First-principles data

When IrV3Ta2 [#194] is calculated with r2SCAN meta-GGA, the unscreened plasma energy of free electrons is 3.16 eV, the least unscreened plasma energy over polarisations is 2.58 eV, the lowest plasmon is 19.87 eV, the sunlight absorbed by an opaque piece is 39 %, the daylight through a 10 nm film is 13 % and the width of hyperbolic range is 0.00 eV.
When Fe3Cr3GeAs2 [#189] is calculated with r2SCAN meta-GGA, the site moments (Cr) is 3.45 μB, the site moments (Fe) is -2.19 μB and the site moments (As) is -0.07 μB.
When SnPdTe4 [#10] is calculated with r2SCAN+rVV10 (remark: metallic, and in good metals electrons carry most of the heat), the bulk over shear modulus is 2.58, the longitudinal sound speed is 3.36 km/s, the transverse sound speed is 1.70 km/s, the mean sound speed is 1.91 km/s, the Debye temperature is 188 K and the minimum lattice thermal conductivity is 0.41 W/(m K).
We ran r2SCAN meta-GGA on NiIr2Si [#140] and found that its states at Fermi level with spin-orbit coupling is 0.46 per eV per atom and its cohesive energy with spin-orbit coupling is 5.92 eV/atom.